r2SCAN gives Cl6SiSr (Fm-3m, cubic) a computed smallest valence-to-conduction band gap at the same k-point of 3.262 eV.
PBEsol predicts that CdTa2O6 (P42/mnm) (on the lattice of ZnTa2O6) has a computed smallest valence-to-conduction band gap at the same k-point of 3.041 eV.
r2SCAN gives Ge2SSeSn2Te2 (Pm, monoclinic) (at 3 GPa) a computed smallest valence-to-conduction band gap at the same k-point of 0.239 eV.
SCAN+rVV10 gives monoclinic barium bismuthate (C2/m, monoclinic) (+3% uniaxial strain along [001], other dimensions held) a computed smallest valence-to-conduction band gap at the same k-point of 1.352 eV.
r²SCAN+D3(BJ) predicts that C18H4Cl4N4S4 (P-1, triclinic) has a computed smallest valence-to-conduction band gap at the same k-point of 1.418 eV.
WC predicts that Cd6O8Ti (Fm-3m, cubic) (at 4 GPa) has a computed smallest valence-to-conduction band gap at the same k-point of 0.234 eV.
HSE06 predicts that KLuTe4 (P4/nbm) has a computed smallest valence-to-conduction band gap at the same k-point of 1.469 eV.
HSE06 gives BaCaO8Sc4 (F-43m, cubic) a computed smallest valence-to-conduction band gap at the same k-point of 5.620 eV.
HSE06 predicts that ThSeF2 (Pmmn) (on the lattice of ThSF2) has a computed smallest valence-to-conduction band gap at the same k-point of 3.584 eV and a m_h* (harmonic average over directions) of 0.495 m_e.
r2SCAN gives MgAgAs-type GePtTi (+0.75% uniaxial strain along [110]) a computed smallest valence-to-conduction band gap at the same k-point of 1.954 eV.
DD-PBE0 predicts that NaHf2N3 (P-3m1) has a computed smallest valence-to-conduction band gap at the same k-point of 3.623 eV.
HSE06+D3(BJ) gives AlGaSe2Te (R3m) a computed smallest valence-to-conduction band gap at the same k-point of 0.782 eV.